Task: estimate the RPBE result for Al5In3P4As4 (space group #1) (remark: doubtful: it includes the strain energy of another functional's geometry).
Answer: In2PAs–Al2PAs mixing energy (Cm endmembers as reference) 19.34 meV atom⁻¹